Within PBE, O3-NaScO2 (+3% biaxial strain in the (0001) plane) is found to have a calculated direct band gap of 4.511 eV.